DFT results

At the r2SCAN+U level, trigonal Tl$_2$WO$_6$ (P321) (element: O) shows an O vacancy formation energy E$_{vac}$ at the surface of -0.45 eV.
According to r2SCAN+U, monoclinic MnTeO$_5$ (P2$_1$/c) (element: O) has an O vacancy formation energy E$_{vac}$ at the surface of 0.72 eV.
According to r2SCAN+U, Li2CoO3 (C2/m) (element: O) has an O vacancy formation energy E$_{vac}$ at the surface of 1.42 eV.
According to r2SCAN+U, monoclinic TiV$_2$MoO$_{10}$ (P2$_1$) (element: O) has an O vacancy formation energy E$_{vac}$ at the surface of 2.90 eV.